monoclinic Pt2B in P2_1/c was studied in r²SCAN, where its bulk modulus B0 equals 244 GPa.
Within r2SCAN+rVV10, trigonal Ta2WSe2S4 in P3m1 is found to have a plasma energy of 1.91 eV, a Fermi velocity vF (rms) of 2.55 ×10⁵ m/s, a resistivity–mean free path product (ρλ) of 38.9 ×10⁻¹⁶ Ω m², an ωp,min of 0.50 eV, a maximum plasma frequency of 2.31 eV and a product of bulk resistivity and mean free path (ρ0λ) along the optimal axis of 26.8 ×10⁻¹⁶ Ω m².
Within r2SCAN+rVV10, triclinic K2RaBr6 in P-1 is found to have a Vzz(K) of 0.74 ×10²¹ V/m², a potassium electric field gradient (EFG) asymmetry parameter of 0.31, a size of the K NMR quadrupolar coupling CQ of 1.08 MHz, a position of the highest-frequency peak in the potassium NQR spectrum of 0.547 MHz, a Vzz(Ra) of 18.4 ×10²¹ V/m² and a radium electric field gradient (EFG) asymmetry parameter of 0.86.
Within r2SCAN+rVV10, trigonal AuInSb in P3m1 is found to have a plasma energy of 8.25 eV, a Fermi velocity vF (rms) of 11.2 ×10⁵ m/s, a resistivity–mean free path product (ρλ) of 8.41 ×10⁻¹⁶ Ω m², an ωp,min of 7.81 eV, a maximum plasma frequency of 8.46 eV and a product of bulk resistivity and mean free path (ρ0λ) along the optimal axis of 8.09 ×10⁻¹⁶ Ω m².
Within r²SCAN, tetragonal LaAu2AlGe in P4/nmm (remark: metallic, and in good metals electrons carry most of the heat) is found to have a ratio of bulk to shear moduli (K/G) of 2.28, a longitudinal sound velocity vL of 4.05 km s⁻¹, a speed of sound (transverse waves) of 2.13 km s⁻¹, an average speed of sound of 2.38 km s⁻¹, a Debye temp. of 258 K and a κL,min of 0.61 W m⁻¹ K⁻¹.
monoclinic Li5SiP3 in Cc was studied in r2SCAN shifted to the HSE06 gap, where its refractive index for 589 nm light polarised parallel to the c-axis equals 2.70, its b-axis refractive index at 589 nm equals 3.01 and its refractive index at 589 nm normal to the bc plane equals 3.14.
trigonal NaMgInBr6 in P-31c was studied in r2SCAN+rVV10, where its ΔE(VB1–VB2) equals 0.00 eV.
tetragonal RaFe2Se4 in I4/m was studied in r2SCAN+rVV10, where its average Bader volume of Ra equals 32.0 Å^3, its average Bader volume of Fe equals 12.3 Å^3 and its average Bader volume of Se equals 31.1 Å^3.
Within r2SCAN+rVV10, monoclinic Tl2Ag2HfTe4 in C2/m is found to have a V/N of 29 Å³/atom.
Within r2SCAN+SOC, cubic HfFe4Cu in F-43m is found to have an orbital moment μL of Hf for spins parallel to the a axis of -0.036 μ_B, an orbital moment μL of Fe for spins parallel to the a axis of 0.041 μ_B and an orbital moment μL of Cu for spins parallel to the a axis of 0.013 μ_B.
monoclinic Mg3Sb2 in C2/m was studied in r2SCAN+rVV10 shifted to the HSE06 gap, where its n (λ = 589 nm, E at 29° to a) equals 4.07, its b-axis refractive index at 589 nm equals 4.10 and its index of refraction at 589 nm for light polarized 18° from the c-axis equals 4.58.
Within r²SCAN, monoclinic LiAg4Cl7 in Cm is found to have a saturation magnetisation μ_0M_s of 0.045 T and a spin polarisation P(EF) of -64 %.
orthorhombic CeSi3N5 in P2_12_12_1 was studied in r²SCAN, where its distance between the nearest silicon and nitrogen atoms equals 1.68 Å and its distance between the nearest cerium and nitrogen atoms equals 2.40 Å.
monoclinic Li2OsO5 in Cc was studied in r2SCAN+SOC, where its spin splitting of the valence band equals 0.00 meV and its spin-orbit-induced spin splitting in the conduction band equals 32 meV.
Within r²SCAN, Hf3NiRhAuAl3 in P-6 is found to have a V/N of 17 Å³/atom.
Within r²SCAN, monoclinic Sr2Pd3Ge2 in C2/m (remark: metallic, and in good metals electrons carry most of the heat) is found to have a ratio of bulk to shear moduli (K/G) of 2.40, a longitudinal sound velocity vL of 3.82 km s⁻¹, a speed of sound (transverse waves) of 1.98 km s⁻¹, an average speed of sound of 2.21 km s⁻¹, a Debye temp. of 235 K and a κL,min of 0.55 W m⁻¹ K⁻¹.
orthorhombic Rh2AlSi in Cmcm was studied in r²SCAN, where its volume-normalised absorption cross-section of a small spherical particle in water over 400–700 nm equals 16 μm²/μm³ and its volume-normalised absorption cross-section of a small spherical particle in water over 700–1350 nm equals 9.3 μm²/μm³.
hexagonal Ba2In6Ge3 in P-62m was studied in r²SCAN, where its size of the Ge NMR quadrupolar coupling CQ equals 34.6 MHz and its position of the highest-frequency peak in the germanium NQR spectrum equals 5.45 MHz.
trigonal Ba3Ti2NbO9 in P-3m1 was studied in r2SCAN+U, where its V/N equals 13 Å³/atom.
Within r²SCAN, Ru5PtGa6 in Immm is found to have an imaginary part of the interband dielectric function at 3 eV of 12 and an imaginary part of the interband dielectric function at 5 eV of 6.4.
Within HSE, monoclinic NbCl5 in P2_1/c is found to have a calculated minimum direct band gap of 3.46 eV and a calculated band gap with SOC of 3.43 eV. Experiment gives NbCl5 (C2/m) a band gap of 2.7 eV.
Y2NiRh in P4/mmm was studied in r²SCAN, where its free-carrier plasma energy without interband screening equals 5.38 eV, its unscreened plasma energy (minimum over polarisation directions) equals 4.96 eV, its position of the lowest plasmon resonance equals 10.72 eV, its −ε1/ε2 at 633 nm equals 0.45, its opaque-surface solar absorptance α_sol equals 41 % and its daylight transmittance of a 10 nm film equals 43 %.
rhombohedral Sc3MnCo8 in R3m was studied in r²SCAN, where its electron occupation of the 3d subshell per scandium atom equals 2.0, its DOS-weighted average of E − EF over occupied Sc 3d states equals -2.31 eV, its electron occupation of the 3d subshell per manganese atom equals 5.6, its DOS-weighted average of E − EF over occupied Mn 3d states equals -2.79 eV, its electron occupation of the 3d subshell per cobalt atom equals 7.8 and its DOS-weighted average of E − EF over occupied Co 3d states equals -2.65 eV.
Within r²SCAN, cubic BaSrAl4 in F-43m is found to have an enthalpy of formation of -0.2 eV per atom.